Computed values

clean Si(111)-2×2 adatom model, reaction SiF4(g) → SiF3* + F* (dissociative adsorption; SiF3 goes to the Si rest atom and F to the Si adatom) at an adatom and the nearest rest atom (bare Si and bare Si), 1.54 nm² cell
functional: r2SCAN+rVV10
Si···Si distance at the TS (bond formation): 2.38 Å
TS bond length of the new F-Si bond: 2.20 Å
saddle-point distance R(Si···F) of the bond broken in the reaction: 1.81 Å